Simulation summary

formula & space group & method & remark & thermoelectric power of the undoped crystal at 600 K [μV/K] & thermoelectric power of the undoped crystal at 900 K [μV/K] \\
\hline
CuMgInTe$_{3}$ & Cm & r2SCAN with spin–orbit coupling & The undoped crystal's own electrons and holes change the coefficient by 10 μV/K or more up to 10¹⁸ per cm³ at 900 K, and the second set's often at heavier doping and lower temperature too. Those values hang on the gap, and on giving electrons and holes the same relaxation time. r2SCAN usually makes a gap too narrow. HSE06 gives these bands a gap of 1.24 eV & -387 & -258 \\